First-principles data

- SiHI adsorbed on the Si-terminated (112) surface of tetragonal MoSi$_{2}$: RPBE//rev-vdW-DF2 (remark: the same calculation in rev-vdW-DF2 missed its lab check) formation energy relative to SiH$_{4}$(g), HI(g) and H$_{2}$(g) -0.92 eV